formula & symmetry & case & method & remark & minimum principal component of the elastic dipole tensor, charge state +1, Fermi level at the valence band maximum (positive for expansion) [eV] & intermediate principal component of the defect elastic dipole in charge state +1, Fermi energy at the valence-band maximum, positive for a defect that expands the host [eV] & largest eigenvalue of the defect force-dipole tensor at charge +1, with the Fermi level at the valence band edge (positive when the defect expands the lattice) [eV] \\
\hline
polar orthorhombic hafnium(IV) oxide & Pca21 & point defect In_i, lowest-energy structure on the migration pathway & DFT-PBEsol & a rival form or path lies close; not checked against measurements & 18.4 & 28.4 & 32.6 \\
4H-carborundum & - & O_i–As_Si pair, lowest-energy configuration for each charge state & DFT-r2SCAN & not checked against measurements & 7.1 & 12.5 & 32.4 \\